When the reaction CH3* → CH2* + H* (decomposition of an adsorbed fragment; the group's H moves to a surface Ga atom that is two bonds from its site, and its C atom bonds to a surface As atom that is bonded to its site) at two bonded surface atoms (Ga-CH3 and As-H) on otherwise clean GaAs(110) (1.35 nm² cell) is calculated with r2SCAN+rVV10, the Bader net atomic charge on the reacting As atom, transition state is -0.24 e, the Bader net atomic charge on the reacting C atom, transition state is -0.38 e and the Bader net atomic charge on the reacting H atom, transition state is -0.31 e.